Simulation summary

We ran DFT-PBEsol on CaF6Sn (space group Fm-3m) and found that its lowest optical phonon frequency at Γ (imaginary shown as negative) is -28.48 cm-1, its average ε∞ is 1.912, its static refractive index n(0) averaged over directions is 1.383 and its birefringence n∥ − n⊥ relative to the optic axis is 0.000.